First-principles data

## film of LaGa2 on AlN(000-1)
r2SCAN with HSE06 band edges results
remark: this method failed its lab check
electron barrier: 2.92 eV
hole barrier: 2.69 eV